Hf₃Pd₅ [P4/mmm, #123] was studied in WC (remark: doubtful: it includes the strain energy of another functional's geometry), where its ΔHf equals -0.8 eV/atom.

Within DFT-r2SCAN, neutral W_Te in WMo₂S₅Te [P3m1, #156] (36-atom cell) is found to have a total spin moment per cell of 1.999 μB and a largest on-site spin moment of 1.232 μB.

Within r2SCAN+rVV10, a neutral H interstitial in Sn3Ge3Se2Te4 [P1] (24-atom cell) is found to have a largest atomic shift in the host crystal of 0.327 Å.

Within DFT (LDA), Ag₂Sn₂SiGeSe₈ [C2, #5] is found to have a DOS near EF (about ±0.4 eV) of 0.354 states/eV per atom.

The (0 1 0) surface plane of ordered CdSe₀.₅Te₀.₅ [Pmc2₁, #26] (7.7 Å film) was studied in bond-order (force field), where its E_surf equals 0.5 J/m^2.

Within DFT-r2SCAN, Hf_Sc (8-fold site) in Sc₅Si₃ [P6₃/mcm, #193] (1 in 30) is found to have a length of lattice vector a of 7.883 Å, a cell length c of 5.828 Å, a doped-site bond distance d_avg, averaged over the 8 nearest neighbours of 2.833 Å and a relative change in mean atomic volume of -0.209 %.

Within MACE-MPA-0 (machine-learned potential), the (010) surface of MgPb4S4Se [C2/m] (8.2 Å film) is found to have an E_surf of 0.2 J/m^2.

The (0 1 0) surface plane of TiBi₂ [Fddd, #70] (5.1 Å film) was studied in DFT-r2SCAN, where its DOS near EF (about ±0.2 eV) equals 0.725 states/eV per atom.